DFT results

According to MS1, monoclinic MnI₂ (#12) (cell parameters taken from MnAt₂) has a maximum local spin moment of 4.512 μ_B. Experiment gives unstrained MnI2 (hexagonal, P-3m1) an ordered moment of 4.6 μB (for Mn, neutron diffraction).
At the DFT-PBEsol level, hexagonal InGaO₃ (#194) shows a calculated band-gap energy of 1.49 eV. In experiments on InGaO3 (β-Ga2O3 type, C2/m), the band gap is 3.3 eV (approximate).
At the hybrid DFT (HSE06) level, orthorhombic ordered Cd₀.₂Hg₀.₈S₀.₄Se₀.₆ (#44) shows a calculated band-gap energy of 0.32 eV.
At the rVV10 level, face-centered cubic Ar (under biaxial strain of -0.8% in the (111) plane) (remark: doubtful) shows a harmonic average of the effective mass of holes over crystal directions of 2.247 m0.
According to DFT (r2SCAN), trigonal Ba₃FeSn₂O₉ (#164) has a net spin moment of 0.27 μB/atom.
At the RPA@r2SCAN level, trigonal RbIrS₂ (#164) shows an enthalpy of formation of -0.86 eV atom⁻¹.
At the BEEF-vdW level, rhombohedral In₃Se₄ (#166) shows a calculated band-gap energy of 0.00 eV. As measured, In3Se4 (phase not stated) has an optical gap of 0.55 eV (approximate, self-doped n-type).
At the hybrid DFT (HSE06) level, Heusler MnCo₂Si (#225) (biaxially strained by +2% in the (111) plane, cell otherwise fixed) shows a DOS within ~0.2 eV of EF of 0.255 states/eV per atom, a near-EF spin polarization of 34.19 % and a maximum local spin moment of 3.513 μ_B. Experimentally, unstrained MnCo2Si (L21, Fm-3m) has an ordered moment of 3.6 μB (for Mn).